DFT results

Ga4Al2As3P3 in P3m1; WC; enthalpy of formation: -0.4 eV atom⁻¹
Zn2SnSiO6 in R3; rigid-ion Morse (force field) (remark: without LO-TO splitting); maximum zone-center phonon frequency (no LO-TO splitting): 860 cm^-1
hexagonal Al4SiC4, -1% isotropic strain within the (0001) plane; GGA-PBEsol; electron effective mass m*: 0.32 m₀
FeMnNi3 in Cmcm, at 5 gigapascals; GGA-PBEsol (remark: doubtful: it relaxed to a cell whose proportions differ from the given one's by over 8%); magnetic moment: 1.0 μB/atom
Cs2K2ZnBi2 in R-3m; r²SCAN; isotropic shear modulus μ (Hill approximation): 5.76 GPa; Young's modulus E in the Hill approximation: 14.68 GPa; elastic modulus C11: 19.73 GPa; elastic modulus C12: 7.54 GPa; elastic modulus C13: 3.60 GPa
LuSe5 in Cmcm, +1.5% isotropic strain within the (010) plane; r2SCAN+D3(BJ); volume per atom: 27 Å3/atom
MnFePt2Ni4 in Pmm2; optPBE-vdW; calculated band gap: 0.0 eV
La2Ni2SnSiAs2 in P4mm, (001) biaxial strain, ε_∥ = +1%, ε_⊥ = 0; HSE; N(E) within ~0.2 eV of E_F: 0.457 states/eV per atom; strain energy E_s: 2.474 meV atom⁻¹; mean in-plane stress (negative in compression): 1.900 GPa
Rh2ZnNiBi8 in I4/mmm; PET-OMat-S (machine-learned potential); volume per atom: 26 Å3/atom
AuS2Cl in C2221; DFT-LDA; calculated direct gap E_g,dir: 0.958 eV
LaAu2Li2 in I4/mmm, -0.8% isotropic strain within the (001) plane; PBEsol+D3(BJ); volume per atom: 19 Å3/atom
LaPtIn4Ga2 in P4/mmm; SevenNet-0 (machine-learned potential); volume per atom: 24 Å3/atom